Simulation summary

formula	symmetry	case	functional	result
rhombohedral scandium(III) iodide	No. 148	(0001) in-plane biaxial strain of -1.5%	r2SCAN+D3(BJ)	εzz (z normal to the (0001) plane) 0.571 %
ScTi3N4	Cmmm	-	r2SCAN meta-GGA	V/N 10 Å³/atom
orthorhombic AlAgSTe	No. 24	-	r2SCAN meta-GGA	crystal density 4.777 g/cm^3; ⟨dNN⟩ 2.450 angstrom; lattice parameter a 5.893 angstrom; b lattice parameter 6.280 angstrom; unit cell dimension c 11.06 angstrom; avg. NN distance at the Al site (4 neighbors) 2.439 angstrom
tetragonal VGeP	No. 129	-	HSE06 hybrid DFT	density of states N(E) averaged over approximately EF ± 0.2 eV 0.152 states/eV per atom; VRH shear modulus G 127.8 GPa; E_Hill 306.1 GPa; elastic stiffness constant C11 339.1 GPa; elastic stiffness constant C12 91.92 GPa; elastic stiffness constant C13 56.63 GPa
tetragonal Ni2NbSi2	No. 139	-	r2SCAN meta-GGA	density of states N(E) averaged over approximately EF ± 0.2 eV 0.524 states/eV per atom; VRH shear modulus G 91.96 GPa; E_Hill 240.6 GPa; elastic stiffness constant C11 295.0 GPa; elastic stiffness constant C12 157.0 GPa; elastic stiffness constant C13 160.2 GPa
hexagonal Pt4HfYSi2	No. 187	-	BEEF-vdW	E_f -1.0 eV per atom
monoclinic Sn3S4Se2	No. 12	uniaxial strain ε = -1.5% along [010]	DFT-LDA	V/N 23 Å³/atom
tetragonal Ga5PdSc	No. 123	-	PET-OMat-S (machine-learned potential)	VRH shear modulus G 32.78 GPa; E_Hill 86.50 GPa; elastic stiffness constant C11 135.2 GPa; elastic stiffness constant C12 34.96 GPa; elastic stiffness constant C13 60.03 GPa; elastic stiffness constant C33 142.6 GPa